DFT results

## gallium on the arsenic site near the interface of Al<sub>2</sub>O<sub>3</sub> on cation-terminated In<sub>0.5</sub>Ga<sub>0.5</sub>As(001), 5.0 Å into the In0.5Ga0.5As from interface 1, the upper cation-terminated (001) face of In0.5Ga0.5As against Al2O3, at a site bonded to 2 Ga + 2 In
hybrid DFT (HSE06) results
remark: one site in one model; one charge is only metastable; this method missed its lab check
ε(-1/-2) − E<sub>VBM</sub>, In<sub>0.5</sub>Ga<sub>0.5</sub>As: 0.76 eV
CTL (-1/-2) depth below the In<sub>0.5</sub>Ga<sub>0.5</sub>As CBM: -0.24 eV
(-1/-2) charge transition level above the VBM of amorphous Al<sub>2</sub>O<sub>3</sub>: 3.15 eV
separation between the amorphous Al<sub>2</sub>O<sub>3</sub> conduction-band edge and the -1/-2 trap level, E<sub>C</sub> − E<sub>t</sub>: 2.29 eV